Calculated properties

Q: What does LAK with a full core hole on r2SCAN geometries give for an O atom (neighbours In at 2.09 Å (which has 5 O), In at 2.18 Å (6 O), In at 2.21 Å (5 O), Zn at 2.25 Å (4 O)) in amorphous mixed oxide of indium, gallium and zinc in the atomic proportions 5:1:6 (sample from quench run 3, no defects, structurally rearranged to lower energy, line broadening of 1 eV, absolute energy scale set by the measured peak of ZnO) (remark: such values missed their lab check; a learned potential made the glass)?
A: The O K-edge absorption onset at a cross section of 0.25 Mb is 531.30 eV, the spectral centroid Ec of the oxygen K-edge absorption in the range 528 to 548 eV is 538.01 eV, the O K-edge XAS peak position (1st of 3 peaks) is 533.1 eV, the O K-edge absorption peak energy (2nd of 3 peaks) is 535.5 eV and the photon energy at the 3rd of 3 O K-edge absorption maxima is 545.0 eV.

Q: What does PBEsol on HSE06 geometries give for the point defect Cr_Si in α-quartz SiO2 (space group P3_221) (charge 0, spin 1, about C2 symmetry, nucleus: Cr with 4 O at 1.74 Å, part of the defect and with the most spin) (remark: transition-metal guests' couplings missed their lab check; the orbital term is left out, and may be large)?
A: The isotropic ⁵³Cr hyperfine coupling constant is 24.6 MHz and the b(⁵³Cr) (hyperfine convention A∥ = a_iso + 2b) is -0.42 MHz.

Q: What does PBEsol ΔSCF on r2SCAN+rVV10 geometries give for a surface Si atom (bonded to 3 Co and 3 Si, and to O of the adsorbate; 0.1 Å below the adsorbate-free surface's top heavy atom) beside intact adsorbed EtOH on clean Si-Co-Si trilayer-terminated CoSi2(111) (coverage 0.91 × 10¹⁴ cm⁻²) (remark: its lab check passed, but had no case like this)?
A: The binding energy Eb of the silicon 2p3/2 level with respect to the Fermi energy after calibration to one experimental line is 99.81 eV and the binding energy offset of the silicon 2p3/2 photoemission peak from the substrate's own peak is 0.23 eV.

Q: What does harmonic transition-state theory on optB88-vdW//rev-vdW-DF2 give for scission of CHNH* into CNH* and H* on the (011) face of IrSi terminated by Si (axes b < a < c) (remark: the same calculation in rev-vdW-DF2 missed its lab check on barriers)?
A: The log10 kf(200 °C) in s⁻¹ is 1.6, the log10 kf(300 °C) in s⁻¹ is 3.7, the log10 kf(400 °C) in s⁻¹ is 5.1 and the log10 of the reverse rate coefficient in s⁻¹ per surface site at 300 °C, for unit coverages of the reacting species is 6.9.

Task: estimate the ωB97M-V/SMD//B3LYP-D4 with 12 explicit outer waters result for [Sr(H2O)9]²⁺ + C2H3O2⁻ = [Sr(C2H3O2)(H2O)8]⁺ + H2O (aqueous) (ligand, in any protonation state: acetate) (remark: this method missed its lab check; the method's mean absolute error on like measurements is 1.8 log units).
Answer: log10 of the complex formation constant at 25 °C 1.2 and standard reaction Gibbs energy at 25 °C -6.7 kJ mol⁻¹

Task: estimate the r2SCAN-D4//PBE0-D3(BJ) result for the gas-phase reaction ZrCl4 → ZrCl3 + Cl (remark: not checked against measurements).
Answer: heat of reaction, ΔH, at 298 K 481.3 kJ mol⁻¹

Task: estimate the B2GP-PLYP-D3(BJ)//ωB97X-D3(BJ) result for the gas-phase dissociative ionization e⁻ + ZnMe(hmds) → Zn(hmds)⁺ + CH3 + 2 e⁻ (hmds: bis(trimethylsilyl)amido) (remark: not checked against measurements).
Answer: thermodynamic threshold energy at 0 K 10.54 eV

Q: What does DFT (r2SCAN) give for Mg at a (10-11)[1-210] STGB in hcp Ru (taking the place of ruthenium atoms, 1.52 solute atoms per square nanometre)?
A: The minimum Mg-Ru distance is 2.65 angstrom, the Bader partial charge on the Mg solute is 1.60 e and the extra boundary-normal displacement of the grains compared with the clean boundary (positive = expansion) is 0.03 angstrom.